Computed values

With PET-OMAD-S (machine-learned potential), we obtain for orthorhombic AlHg$_{2}$KS$_{4}$ (No. 23) a formation energy of -0.74 eV per atom. With DFT-PBEsol, we obtain for monoclinic CuYBaSe$_{3}$ (No. 11) a formation energy of -1.59 eV per atom. Calculations on Au8Sn (I4/mmm) with DFT-HSE06 (remark: doubtful: it includes the strain energy of another functional's geometry) yield a formation energy of -0.01 eV per atom. With MACE-MPA-0 (machine-learned potential), we obtain for orthorhombic Zn$_{2}$Zr$_{4}$ON (No. 38) a formation energy of -1.23 eV per atom. With r²SCAN+SOC, we obtain for Hf2CuGa (Fm-3m) a formation energy of -0.30 eV per atom. With SOGGA, we obtain for monoclinic In$_{5}$N$_{2}$As$_{2}$Sb (No. 8) (remark: doubtful: it includes the strain energy of another functional's geometry) a formation energy of 0.09 eV per atom. With DFT-PBEsol, we obtain for orthorhombic Sc$_{2}$S$_{3}$ (No. 70) a formation energy of -1.99 eV per atom. As measured, it has a formation enthalpy of -1171.5 kJ/mol (298 K). Calculations on tetragonal In$_{5}$Ti$_{2}$ (No. 127) with DFT-r2SCAN yield a formation energy of -0.24 eV per atom. With DFT (LDA), we obtain for Pt4Ni4Ga (I4/mmm) (remark: doubtful: it includes the strain energy of another functional's geometry) a formation energy of -0.22 eV per atom. With rSCAN, we obtain for VMoGe4 (Cmme) (remark: doubtful: it includes the strain energy of another functional's geometry) a formation energy of -0.10 eV per atom. Calculations on BaAg5Zn2 (Immm) with DFT-PBEsol yield a formation energy of -0.08 eV per atom. Calculations on orthorhombic Ga$_{4}$Zn$_{4}$YLa (No. 65) with DFT-PBEsol yield a formation energy of -0.48 eV per atom. With PET-OMat-S (machine-learned potential), we obtain for Sc3Ir2Sn (P4/mmm) a formation energy of -0.88 eV per atom. Calculations on trigonal Cu$_{7}$PdPt$_{4}$ (No. 164) with DFT-r2SCAN yield a formation energy of -0.14 eV per atom. Calculations on MnAgZn (P4/nmm) with DFT-HSE06 (remark: doubtful: it includes the strain energy of another functional's geometry) yield a formation energy of 0.69 eV per atom. With r²SCAN+SOC, we obtain for monoclinic Ba$_{2}$GeNAs (No. 11) (remark: doubtful: it includes the strain energy of another functional's geometry) a formation energy of -0.89 eV per atom. With DFT-r2SCAN, we obtain for tetragonal SnCdBeSiP$_{4}$ (No. 82) a formation energy of -0.23 eV per atom. With DFT-r2SCAN, we obtain for Ti3Ta3Ge4 (Amm2) a formation energy of -0.60 eV per atom. Calculations on rhombohedral TiLu$_{2}$MgO$_{6}$ (No. 148) with DFT-HSE06 yield a formation energy of -3.32 eV per atom. With vdW-DF3-opt1, we obtain for hexagonal InIrHf (No. 189) (remark: doubtful: it includes the strain energy of another functional's geometry) a formation energy of -0.61 eV per atom. Calculations on monoclinic Ti$_{2}$Zr$_{2}$Se$_{5}$S$_{3}$ (No. 8) with rev-vdW-DF2 yield a formation energy of -1.37 eV per atom. Calculations on tetragonal GaGe$_{2}$Bi (No. 122) with DFT-HSE06 (remark: doubtful: it includes the strain energy of another functional's geometry) yield a formation energy of 0.10 eV per atom. With DFT-HSE06, we obtain for hexagonal Al$_{3}$FeLa$_{3}$Si$_{2}$ (No. 189) (remark: doubtful: it includes the strain energy of another functional's geometry) a formation energy of -0.44 eV per atom. With DFT-HSE06, we obtain for orthorhombic Ga$_{12}$NiFe$_{3}$ (No. 38) (remark: doubtful: it includes the strain energy of another functional's geometry) a formation energy of -0.05 eV per atom. Calculations on tetragonal AlGaSb$_{2}$ (No. 122) with DFT (LDA) (remark: doubtful: it includes the strain energy of another functional's geometry) yield a formation energy of -0.17 eV per atom. With DFT-r2SCAN, we obtain for tetragonal PdCo$_{2}$Fe$_{3}$ (No. 123) a formation energy of -0.15 eV per atom. Calculations on VW4Sn (Amm2) with DFT (LDA) (remark: doubtful: it includes the strain energy of another functional's geometry) yield a formation energy of 0.29 eV per atom. Calculations on tetragonal YLa$_{2}$Mg (No. 119) with OFR2 yield a formation energy of 0.02 eV per atom. Calculations on cubic Fe$_{5}$Ge$_{3}$ (No. 229) with DFT-PBEsol yield a formation energy of -0.13 eV per atom. Calculations on tetragonal GaNiZr$_{4}$ (No. 124) with DFT-HSE06 (remark: doubtful: it includes the strain energy of another functional's geometry) yield a formation energy of -0.37 eV per atom. Calculations on trigonal Mn$_{2}$Li$_{14}$O$_{9}$ (No. 147) with N12 (remark: doubtful: it includes the strain energy of another functional's geometry) yield a formation energy of -1.63 eV per atom. With DFT-r2SCAN, we obtain for hexagonal ZnPdY (No. 189) a formation energy of -0.77 eV per atom.